Simulation summary

Formula; Case; Functional; Remark; on-site force constant of Li along the softest direction [eV/Å²]; Intermediate principal value of the onsite force-constant tensor Φii of the lithium atom [eV/Å²]; on-site force constant of Li along the stiffest direction [eV/Å²]
baddeleyite-type hafnium oxide; lithium substitutional on hafnium, charge -3; GGA-PBEsol; rough, as an atom is too loosely held to be harmonic; 1.7; 2.5; 4.0